Crystal & Symmetry & System & Functional & Remark & Result \\
\hline
tetragonal Pt2Pd & No. 139 & (110) facet, 5.9 Å film & r2SCAN & - & work function Φ 5.46 eV \\
La2Ru3Ni & R-3m & - & HSE06 & - & density of states N(E) averaged over approximately E_F ± 0.4 eV 0.456 states/eV per atom \\
WMoSSe3 & P21/m & sheet, 2 layers & HISS & - & CBM depth below vacuum 3.57 eV \\
Y3Rh2AgIn3 & P31m & neutral Y-on-Rh antisite, 27-atom cell & PBEsol+DMFT & - & largest lasting magnetic moment of any d shell in the paramagnetic regime 0.044 μ_B; max. d-shell μ_inst 1.178 μ_B \\
HfTeSe4 & - & point defect S_{Se} (next to 2 Hf and 1 Te) in a sheet, 1 in 24 & AM05 & - & valence band maximum below the vacuum level 5.65 eV \\
orthorhombic TiTaMo3 & No. 42 & - & r2SCAN & - & heat of formation -0.07 eV/atom \\
trigonal La3P2S & No. 164 & (11-20) facet, 6.3 Å film & r2SCAN & - & γ_surf 1.30 J/m^2 \\
Mn3Ga4 & R-3m & (0001) surface, 13.0 Å film & HSE06 & - & net magnetization 1.59 μB per atom \\
orthorhombic PdSnS & No. 29 & (010) facet, 6.1 Å film & PBEsol & - & work function Φ 3.94 eV \\
CaGaAl2 & Pnma & (001) surface, 16.9 Å film & HSE06 & doubtful: it includes the strain energy of another functional's geometry & γ_surf 0.93 J/m^2 \\
tetragonal Nb3Ni2 & No. 139 & (110) facet, 9.0 Å film & OFR2 & doubtful: it includes the strain energy of another functional's geometry & γ_surf 2.21 J/m^2 \\
CoNi2 & - & (0001)-cut slab, about 12 Å thick ({111} on the underlying cubic axes), with Fe for the outermost Ni & PBEsol+DMFT & - & largest lasting magnetic moment of any d shell in the paramagnetic regime 1.938 μ_B; max. d-shell μ_inst 2.482 μ_B; quasiparticle mass renormalization 3.012 \\